Calculated properties

- SSc$_{3}$Se$_{3}$ [No. 8]: r²SCAN+rVV10 calculated density 4.41 g/cc, energy above the lowest-energy combination of other phases 4 meV atom⁻¹, cohesive energy of the solid 5.45 eV atom⁻¹, electronic density of states at the Fermi level N(E$_{F}$) 0.30 per eV per atom
- copper silicide CuSi$_{3}$ [No. 166]: r2SCAN calculated density 3.46 g/cc, energy above the lowest-energy combination of other phases 42 meV atom⁻¹, cohesive energy of the solid 4.46 eV atom⁻¹, electronic density of states at the Fermi level N(E$_{F}$) 0.08 per eV per atom